We ran r²SCAN on an O atom (bonded to 1 In, 1 Ga and 1 Zn; 3.08 Å from the defect) at an O vacancy holding one H (charge -1; as H on metal; the missing O was bonded to 2 In, 1 Ga and 1 Zn; nearest metals In at 1.6 Å, In at 2.0 Å, Zn at 2.2 Å, Ga at 3.3 Å and Ga at 3.4 Å) in amorphous form of InGaZnO₄ (remark: not checked against measurements; a learned potential made the glass; metals trap two of the electrons, and in HSE06 such forms are almost never as stable as charge +1; without the cell's charged background, about 0.2 eV higher per unit of positive charge; with the core hole its sign may differ) and found that its initial-state O 1s binding-energy shift (relative to its element's mean in the defect-free film) is -0.62 eV and its initial-state O 1s binding-energy shift (relative to the same atom without the defect) is -0.13 eV.